First-principles data

Q: What does rev-vdW-DF2 give for the reaction NiCl* → Ni* + Cl* on Al/Ni-terminated NiAl(110) precovered with 6.4 CH per nm² (0.94 nm² cell) (remark: the layer has a lower arrangement that the search missed; counts from the reactant's rearranged layer)?
A: The r(Ni···Cl) of the scissile bond in the transition structure is 2.80 Å, the rigid-slab imaginary frequency at the first-order saddle point, given as a positive number is 61 cm-1, the Bader charge on the adsorbate in the transition state (net) is -0.61 e and the ZPE correction to the forward barrier is -0.01 eV.